Simulation summary

| crystal | space group | case | method | remark | result |
|---|---|---|---|---|---|
| ordered In0.6Ga0.4P0.4Sb0.6 | C2 | under biaxial strain of +1.6% in the (010) plane, other dimensions fixed | DFT (r2SCAN) | - | mean distance to the nearest neighbour 2.543 Å; shortest distance from Sb to its first shell of neighbours 2.673 Å; longest distance from Sb to its first shell of neighbours 2.859 Å |
| SrCaAu2Al2 | P-3m1 | on the lattice of SrCaAu2Ga2 | DFT (r2SCAN) | - | mean distance to the nearest neighbour 2.846 Å; mean distance from the Al site to its 3 nearest neighbours 2.635 Å |
| Mg7Se2Te5 | R3m | +5.4% shear strain between [11-20] and [0001] | hybrid DFT (HSE06) | - | mean distance to the nearest neighbour 2.693 Å; shortest distance from Mg to its first shell of neighbours 2.577 Å; longest distance from Mg to its first shell of neighbours 2.797 Å |
| Na2TaBiO6 | R3 | under biaxial strain of +1.6% in the (0001) plane, other dimensions fixed | DFT (r2SCAN) | - | mean distance to the nearest neighbour 2.081 Å; shortest distance from Bi to its first shell of neighbours 2.103 Å; longest distance from Bi to its first shell of neighbours 2.107 Å |
| Pb2FeNbO6 | Fm-3m | - | hybrid DFT (HSE06) | not the ground state; doubtful: two programs disagree under PBEsol | mean distance to the nearest neighbour 2.149 Å; lattice constant a 7.980 Å |
| Cd3Mn2SeTe4 | I-4m2 | fixed Cd3Zn2SeTe4 cell | DFT (r2SCAN) | - | mean distance to the nearest neighbour 2.704 Å; mean distance from the Mn site to its 4 nearest neighbours 2.636 Å |
| Ba4PtP | P2/m | under biaxial strain of +1% in the (010) plane, other dimensions fixed | DFT (r2SCAN) | - | mean distance to the nearest neighbour 3.147 Å; shortest distance from P to its first shell of neighbours 3.163 Å; longest distance from P to its first shell of neighbours 3.180 Å |
| Rb2TeO2F4 | I4/m | -2.4% uniaxial strain along [001], other dimensions held | DFT (r2SCAN) | - | mean distance to the nearest neighbour 2.132 Å; shortest distance from O to its first shell of neighbours 1.805 Å; longest distance from O to its first shell of neighbours 1.805 Å |
| Ca2HgO3 | R-3m | on the lattice of Cd2HgO3 | DFT (r2SCAN) | - | mean distance to the nearest neighbour 2.139 Å; mean distance from the Ca site to its 6 nearest neighbours 2.344 Å |
| AgHg2BS4 | I-4 | on the lattice of AgHg2BSe4 | DFT (r2SCAN) | - | mean distance to the nearest neighbour 2.266 Å; mean distance from the S site to its first shell of neighbours 1.998 Å |
| SnGe2Se6 | C2/m | on the lattice of SnPt2Se6 | rVV10 | - | mean distance to the nearest neighbour 2.661 Å; mean distance from the Ge site to its 6 nearest neighbours 2.660 Å |
| Sc2B | R-3m | fixed Y2B cell | DFT-PBEsol | - | mean distance to the nearest neighbour 2.408 Å; mean distance from the Sc site to its 3 nearest neighbours 2.408 Å |